Computed values

* α-cristobalite SiO2(101) with a single-silanol density of 4.9 nm⁻², band of the Si-O stretch of OH bonded to Si (mixed with the motion of the slab's own bonds; bend of OH bonded to Si; the higher in wavenumber of 2 such; 2 modes per cell) at the reacting site after the step O-H* + SiMe3(OEt) → O-SiMe2(OEt)* + CH4, simulation cell of 1.6 nm²: rev-vdW-DF2 (remark: such values missed their lab check in r2SCAN+rVV10; the product may have lower forms) intensity-weighted mean harmonic frequency 957 cm^-1
* hydroxylated monoclinic ZrO2 (-111) facet with 4.5 μ-OH groups per nm², surface O atom (bonded to H and Zr, and to Al of the adsorbate; 0.8 Å above the adsorbate-free surface's top heavy atom) beside intact adsorbed AlCl3, adsorption density 0.75 nm⁻²: r²SCAN+rVV10 (remark: a bond of the surface opens) bonded O–H distance 0.96 Å, bonded O–Zr distance 2.15 Å, surface–adsorbate O–Al bond length 1.80 Å
* reaction IrCp(CO)2* + O* → Ir(CO)2* + cyclo[CH(O)CHCHCHCH]* on Ir(111): harmonic transition-state theory on rev-vdW-DF2 (remark: this method missed its lab check on barriers; an adsorbate's ring lies on the surface, and has nearly left its metal; the saddle is only one stage's, and another may be higher; DFT didn't follow the whole path) 200 °C forward rate constant per site at unit coverages, log10(k/s⁻¹) -2.3, 300 °C forward rate constant per site at unit coverages, log10(k/s⁻¹) 0.5, 400 °C forward rate constant per site at unit coverages, log10(k/s⁻¹) 2.4
* H/InN(0001), with the reaction site excluded from the H coverage, reaction Cl* → Cl(g) (desorption of a radical) at a surface In atom, 0.75 ML H coverage, H on an adjacent In, 1.30 nm² surface cell: rev-vdW-DF2//r²SCAN+rVV10 (remark: not checked against measurements) energy change on desorption 3.56 eV
* amorphous Ga2O3, Ga atom (bonded to 4 O; 3.36 Å from the defect) at an O vacancy holding one H (charge +1; as H on metal; the missing O was bonded to 3 Ga; nearest metals Ga at 1.9 Å, Ga at 1.9 Å, Ga at 2.2 Å, Ga at 3.2 Å and Ga at 3.4 Å): HSE06 on r²SCAN geometries (remark: such values missed their lab check; a learned potential made the glass) C_Q(⁷¹Ga) 21.7 MHz
* single N atom adsorbed on monolayer MoTe2: rev-vdW-DF2 (remark: not checked against measurements; the adatom is metastable, as it's lower once it enters or rearranges the surface) adsorption energy relative to the free atom (negative = bound) -3.317 eV
* H-terminated Ge(110) (one H per top Ge atom) with 0.7 H per nm² replaced by Br, removal of one surface atom as GeBr(g), cell area 1.36 nm²: RPBE//r²SCAN+rVV10 (remark: not checked against measurements; an upper bound) lowest removal energy found among the sites, with any ligands supplied by the surface 3.17 eV
* Al(CH3)2 on the Al/Co-terminated (110) surface of CoAl at an initial CH3 coverage of 6.6 nm⁻², A = 0.91 nm²: r²SCAN+rVV10//rev-vdW-DF2 (remark: the same calculation in rev-vdW-DF2 missed its lab check on clean surfaces; the layer rearranges into a higher form than its reference, and a lower one may exist; an adsorbed state may be short-lived; the slab's lower magnetic state isn't used) formation energy (reference species: Al(s), CH4(g), H2(g)) 0.63 eV, change in adsorption energy relative to the clean surface (positive = weaker binding) 0.66 eV
* a free-standing (101) film of 6 cation layers cut from rutile (P42/mnm) GeO2, 2×1 cell, with 2 × (O replaced by 2 F) on each face per 46 Å² cell: r²SCAN+rVV10 (remark: not checked against measurements) average nearest-neighbour bond length in cation plane 1 counted inwards from the surface (mean of upper and lower faces) 1.842 Å, average nearest-neighbour bond length in cation plane 2 counted inwards from the surface (mean of upper and lower faces) 1.889 Å, average nearest-neighbour bond length in cation plane 3 counted inwards from the surface (mean of upper and lower faces) 1.888 Å
* diantimony tritelluride, PKA on the Te sublattice, tetradymite structure, 6-fold coordinated by Sb, 140-atom supercell at 0 K, r2SCAN+rVV10 lattice constants, recoil ~3° from [10-10] and 36° from a bond direction, impact parameter 1.9 Å with the Sb atom 2.6 Å ahead, single trajectory at 10.9 eV recoil energy: r²SCAN molecular dynamics E_pot(t = 7.97 fs) − E_pot(perfect crystal) 0.22 eV, E_pot(t = 10.77 fs) − E_pot(perfect crystal) 0.40 eV, E_pot(t = 16.45 fs) − E_pot(perfect crystal) 0.97 eV, E_pot(t = 25.37 fs) − E_pot(perfect crystal) 2.38 eV, E_pot(t = 35.23 fs) − E_pot(perfect crystal) 4.13 eV, E_pot(t = 55.64 fs) − E_pot(perfect crystal) 4.92 eV
* reaction TiF4(NH3)(g) → TiF3(NH3)(g) + F(g): CCSD(T)//ωB97X-D3(BJ) (remark: not checked against measurements) bond dissociation energy (BDE) at 0 K 5.51 eV
* amorphous 4:1:1 indium-gallium-zinc oxide, In atom (bonded to 5 O; 2.58 Å from the defect) at interstitial H (charge -1; as a hydroxyl; nearest metals In at 2.4 Å, Ga at 2.5 Å, In at 2.5 Å, In at 2.6 Å and Zn at 2.7 Å): r2SCAN (remark: such values missed their lab check, which had only other elements; a learned potential made the glass; it may ionize in a larger cell; metals trap two of the electrons, and in HSE06 such forms are almost never as stable as charge +1; includes a lasting rearrangement of the glass) C_Q (e²qQ/h) of ¹¹⁵In -185 MHz, electric-field-gradient (EFG) asymmetry η 0.14
* HCHO(ads) → CH2(ads) + O(ads) on Ru(0001) at a PhEt precoverage of 1.3 nm⁻², 1.59 nm² cell, PhEt: ethylbenzene: harmonic transition-state theory on rev-vdW-DF2 (remark: this method missed its lab check on clean surfaces' barriers) log10 of the forward rate coefficient in s⁻¹ at 200 °C 2.4, log10 of the forward rate coefficient in s⁻¹ at 300 °C 4.3, log10 of the forward rate coefficient in s⁻¹ at 400 °C 5.6, log10 of the site-normalized backward rate constant in s⁻¹ at unit coverages, 300 °C -4.9
* ordered Hf0.5Zr0.5O2 (space group Pc), Pt_Hf, polar orthorhombic phase, Hf and Zr in alternate (001) planes, charge -3, spin 1/2, about C1 symmetry, nucleus: O with 1 Pt at 2.00 Å, 2 Zr at 2.04 to 2.44 Å and 1 Hf at 2.20 Å, 2.0 Å from the atom with the most spin, mean of 2 alike: DD-PBE0 on HSE06 geometries (remark: this charge is never the stable one) ¹⁷O A_iso -5.58 MHz, anisotropic ¹⁷O hyperfine coupling constant b (A∥ = a + 2b) -2.38 MHz, electric quadrupole interaction constant eQV_zz/h of O-17 -4.48 MHz, site spin magnetisation (Voronoi-cell integration) 0.016 electrons
* amorphous 3:1:2 indium-gallium-zinc oxide, Zn atom (bonded to 4 O; 3.25 Å from the defect) at an O vacancy holding one H (charge +1; as H on metal; the missing O was bonded to 1 In and 2 Zn; nearest metals Zn at 1.9 Å, Zn at 2.0 Å, In at 2.1 Å, In at 3.3 Å and Ga at 3.4 Å): r2SCAN (remark: such values missed their lab check; a learned potential made the glass) ⁶⁷Zn NMR quadrupolar coupling parameter C_Q -31.5 MHz, electric-field-gradient (EFG) asymmetry η 0.69
* 4H-carborundum (space group P63mc), O_i–Sc_Si complex, 4H polytype, charge -1, on the Si site with 4 C at 1.88 to 1.89 Å and the C site with 4 Si at 1.89 Å, atom: C with 1 O at 1.41 Å, 2 Si at 1.79 Å and 1 Sc at 2.16 Å, 1.4 Å from the defect: PBEsol ΔSCF on r²SCAN geometries (remark: such values missed their lab check) carbon 1s core-electron binding energy minus its value at the same site in the defect-free lattice -0.16 eV, C 1s core-level shift with respect to the site-averaged pristine bulk value -0.13 eV
* aqueous-phase HF2⁻ attack cleaving the B–O linkage of a B(OH)2-OSi(OH)3 cluster representing borosilicate glass, 6 additional explicit water molecules, 1 M etchant, associative mechanism: ωB97M-V/SMD//B3LYP-D4 (remark: this method missed its lab check; the change with temperature is unreliable) Gibbs free energy of activation ΔG‡ at 80 °C for the greatest climb from the reactants or any previously reached minimum 44.8 kJ mol⁻¹, log₁₀(k_TST/s⁻¹) per bond (80 °C, [etchant] = 1 M) 6.2
* Ta4N5 (space group I4/m), Re_i: r2SCAN (remark: not checked against measurements) dissolution energy of Re, referenced to bulk Re 3.78 eV
* amorphous In-Zn mixed oxide with a molar In-to-Zn ratio of 1:1, O atom (bonded to 3 In and 1 Zn; to 2 In and 2 Zn without the defect; 2.68 Å from the defect) at an O vacancy with one H 2.2 Å away (charge -1; as H on metal; the missing O was bonded to 2 In and 1 Zn; the metals nearest to the vacant site are In at 1.6 Å, In at 1.8 Å, Zn at 2.3 Å, In at 3.2 Å and In at 3.3 Å): HSE06 on r²SCAN geometries (remark: such values missed their lab check; a learned potential made the glass; the structure isn't a minimum in HSE06; it may ionize in a larger cell; metals trap two of the electrons, and in HSE06 such forms are almost never as stable as charge +1) C_Q(¹⁷O) 2.56 MHz
* zinc-blende CdTe (space group F-43m), Ge on Cd's site, net spin 0 μB at charge +2 and 1 μB at charge +1: r2SCAN (remark: such barriers missed their lab check, and real ones can be far lower) Marcus activation energy for electron capture by the defect in charge state +2 0.29 eV, classical activation energy for hole capture at charge +1, from the CC diagram 0.00 eV, non-radiative hole-capture barrier by Marcus theory, starting from charge state +1 0.01 eV
* clean C54 TiSi2(001) surface, C atom (bonded to 3 H and C; one of 4 alike) of intact adsorbed Hf(NEtMe)4, adsorption density 0.64 nm⁻²: r²SCAN ΔSCF on r²SCAN+rVV10 geometries (remark: its lab check passed, but had no case like this; the thin slab distorts; the surface is metastable, as it has a lower form; the hole is probably overscreened in this small cell) binding energy of the C 1s photoemission line (zero at the Fermi level, calibrated using one measured line) 285.56 eV
* aminated monoclinic HfO2(001), with 3.8 bridging NH2 and 3.8 bridging OH per nm², band of the twist of NH2 bonded to two Hf (mixed with the wag of NH2 bonded to two Hf; 2 modes per cell) at the reacting site before the step N-H* + MoO2Cl2 → N-MoO2Cl* + HCl, 1.1 nm² cell: PBEsol (remark: such values missed their lab check in r2SCAN+rVV10) intensity-weighted mean harmonic frequency 669 cm^-1
* amorphous In-Ga-Zn oxide (In:Ga:Zn = 1:2:1), Zn atom (bonded to 4 O; 3.19 Å from the defect) at interstitial H (charge -1; as H on metal; nearest metals Ga at 1.6 Å, Ga at 2.7 Å, Ga at 2.9 Å, Zn at 3.2 Å and Zn at 3.4 Å): LAK on r²SCAN geometries (remark: such values missed their lab check; a learned potential made the glass; usually not the lowest form at this charge) ⁶⁷Zn NMR quadrupolar coupling parameter C_Q -22.4 MHz
* bilayer of SnSSe (S-Sn-Se from the bottom) on SnS2 in AbC BaC stacking, stacking listed bottom to top, anions in uppercase, layers strained to a common in-plane lattice constant: optB86b-vdW (remark: not checked against measurements) valence band maximum with respect to the top-surface vacuum level -5.990 eV, CBM energy referenced to the top-surface vacuum level -5.220 eV
* bixbyite yttrium sesquioxide, Vac_Y–N_O complex, charge -1, spin 1/2, on the Y site with 6 O at a mean 2.28 Å, about C1 symmetry, nucleus: O with 4 Y at 2.26 to 2.34 Å, 2.89 Å from the atom with the most spin: DD-PBE0 on HSE06 geometries (remark: this charge is never the stable one) ¹⁷O A_iso -6.84 MHz, anisotropic ¹⁷O hyperfine coupling constant b (A∥ = a + 2b) -3.57 MHz, electric quadrupole interaction constant eQV_zz/h of O-17 -0.97 MHz, site spin magnetisation (Voronoi-cell integration) 0.022 electrons
* substrate-free HfO2 film with a thickness of 6 cation layers, cut parallel to the (100) plane of the polar Pca21 crystal, polar c direction, nothing adsorbed, each 51 Å² 1×2 cell with 1 O vacancy and 1 Mg in place of Hf, Mg in the second cation plane from the top: r²SCAN+rVV10 (remark: not checked against measurements; the k-mesh can miss a band edge) ionisation potential of the dopant-side surface 7.89 eV, energy from the valence band maximum to the vacuum level at the far face 7.67 eV, EA (surface nearest the dopants) 3.58 eV, far-side electron affinity 3.36 eV, theoretical energy band gap (counting any surface states) 4.31 eV
* fluorine substituting for oxygen in amorphous indium gallium zinc oxide (In:Ga:Zn = 2:3:1), on a threefold-coordinated O site with In neighbors at 2.05, 2.08 and 2.11 Å in the pristine host: HISS (remark: a learned potential made the glass; not checked against measurements; one site in one model) Fermi level, counted upwards from the conduction band minimum, at which the ion takes two electrons and parts into a neutral O vacancy and a distant ion (charge +1) 0.22 eV
* amorphous In-Zn mixed oxide with a molar In-to-Zn ratio of 2:1, In atom (with a share of the trapped electrons; neighbours O at 2.08, 2.09 and 2.28 Å; nearest metal Zn at 2.60 Å; 2.93 Å from the defect) at interstitial H (charge -1; as a hydroxyl; nearest metals Zn at 2.4 Å, In at 2.8 Å, In at 2.9 Å, In at 3.0 Å and In at 3.1 Å): LAK ΔSCF on r²SCAN geometries (remark: not checked against measurements; a learned potential made the glass; metals trap two of the electrons, and in HSE06 such forms are almost never as stable as charge +1; without the cell's charged background, about 0.2 eV higher per unit of positive charge) ΔBE(In 3d) relative to the In mean in the defect-free film -0.17 eV
* monolayer of MoS2, then modified (S replaced by F: 1.4 per nm²), recoil ejection of Mo from the surface, kick along the outward normal to the Mo atom, which has 5 Mo-S and 1 Mo-F bonds to the surface and lies 1.58 Å below the highest atom, 1.40 nm² cell at 0 K: r²SCAN molecular dynamics (remark: not checked against measurements; it probably has to squeeze past another atom) recoil ejection threshold 17.1 eV, threshold recoil energy / frozen-atom removal energy 1.46
* phosphorus-doped oxide (PSG) with 1 P per 8 Si (Si32P4O74 cell), reaction Si-O + CH3OH → Si-OCH3 + H-O of one molecule with one Si-O bond, one bond chosen as representative, 1.61 Å long, coordination 4 O at the attacked Si and 2 Si at the leaving O, angle at that O 132°: rev-vdW-DF2 on r²SCAN+rVV10 geometries (remark: the same calculation in r2SCAN+rVV10 missed its lab check on reaction energies; the glass is a bond-switching model) reaction energy relative to the gas-phase molecule and the pristine glass (negative = exothermic) 0.78 eV
* Ge(001)-(2×1):Cl, reaction SiH4(g) + Cl* → SiH3* + HCl(g) (exchange with a surface group; the two bonds swap partners) at a surface Sn atom next to Ge, surface supercell of 2.56 nm²: r²SCAN+rVV10 d(Si–Sn) at the TS (bond formed) 2.90 Å, d(H–Cl) at the TS (bond formed) 1.90 Å, d(Si–H) at the TS (bond cleaved) 1.67 Å, d(Sn–Cl) at the TS (bond cleaved) 3.35 Å, lower bound on the imaginary vibrational wavenumber of the transition state 512 cm^-1
* (001)-oriented polar orthorhombic Hf0.5Zr0.5O2 (space group Pca2_1) between short-circuited tantalum-terminated TaN(111) electrodes, 8 cation layers thick, ordered alloy, rock-salt TaN strained to match the film, abrupt interfaces, single domain, polarization referenced to cubic fluorite, 1/2 extra N per outermost cation at the top interface, polarization pointing away from that interface: RPBE on r²SCAN+rVV10 geometries (remark: not checked against measurements; an electrode reconstructed; an electrode reconstructed in the reference capacitor) change in electron barrier height at the top interface relative to the stoichiometric interface 0.03 eV